First-principles data

With DD-PBE0 on HSE06 geometries, we obtain for a pair made of a La substitutional on Al and a Zr substitutional on Al in α-aluminum(III) oxide (charge +2, spin 1/2, about C1 symmetry, nucleus: Al with 6 O at 1.78 to 2.03 Å, 1.97 Å from the atom with the most spin) a ²⁷Al quadrupolar coupling constant of 5.49 MHz and a Voronoi atomic spin population ρ of -0.008 electrons.